| Compound | Symmetry | Functional | Remark | Formation enthalpy [eV/atom] |
|---|---|---|---|---|
| SrGaN | P4/nmm | r²SCAN+D3(BJ) | - | -0.77 |
| Mg3ZrRh4 | P4/mmm | MS1 | - | -0.70 |
| CaTi2Se5 | C2 | r2SCAN meta-GGA | - | -1.33 |
| MgRh2Al | P4/mmm | r²SCAN+rVV10 | - | -0.87 |
| TaOCl2Br | C2/m | rVV10 | - | -1.92 |
| PdZr2 | I4/mcm | r²SCAN+SOC | - | -0.49 |
| AgCu2Sn | Amm2 | DFT (PBEsol) | - | 0.03 |
| BaSr2NiS4 | C2/c | vdW-DF-cx | not the ground state; doubtful: it includes the strain energy of another functional's geometry | -1.83 |
| LiInO2 | I-42d | MACE-MPA-0 (machine-learned potential) | - | -1.81 |
| KScS2 | P-3m1 | HSE06 hybrid DFT | - | -1.91 |
| SrCaSc2P2O2 | Pm | DFT (PBEsol) | - | -2.12 |
| Ba3SrSn2Te6 | Cm | r2SCAN meta-GGA | - | -1.44 |
| Gd5In | P4/mmm | r2SCAN meta-GGA | doubtful: it relaxed to a cell whose proportions differ from the given one's by over 8% | -0.19 |
| HfTiN2 | Pmma | r2SCAN meta-GGA | - | -1.81 |
| SrZnSn3 | I4mm | SOGGA11 | - | -0.48 |
| BaGeF4 | P4/mmm | DFT-LDA | doubtful: it includes the strain energy of another functional's geometry | -3.08 |
| TiNiGe | P-62m | DFT (PBEsol) | - | -0.72 |
| HfIn2Zn | I-4m2 | PET-OMat-S (machine-learned potential) | - | -0.03 |
| K3LuTa2O8 | P-3m1 | r²SCAN+D3(BJ)-ATM | - | -2.92 |
| Mg2LaNbO6 | R3 | DFT (PBEsol) | - | -2.94 |
| Cu2HgGeS2Te2 | C2 | DFT (PBEsol) | - | -0.19 |
| Sc3HfZr2Ru6 | Immm | HSE06 hybrid DFT | - | -0.89 |
| NbVAl2 | I4/mmm | HSE06 hybrid DFT | - | -0.35 |
| ScGaAu2O6 | P2/m | MACE-MPA-0 (machine-learned potential) | - | -1.46 |
| EuAl2GaSi | I4mm | HSE06 hybrid DFT | - | -0.36 |
| Rb2AlH5 | P4/mmm | r2SCAN meta-GGA | - | -0.31 |
| Cs2PbBr4 | C2/m | r²SCAN+rVV10 | - | -1.82 |
| Sc2SSe2 | Immm | DFT-LDA | - | -1.85 |
| HfFeS2 | P-31m | DFT (PBEsol) | not the ground state | -0.90 |
| Ca2GeTe2F2 | P-4m2 | rSCAN | doubtful: it includes the strain energy of another functional's geometry | -2.24 |
| Mg3Hf3Ir3In2Ga | Imm2 | PET-OMAD-S (machine-learned potential) | - | -0.43 |
| CaMg2PAs | P3m1 | DFT-LDA | - | -1.00 |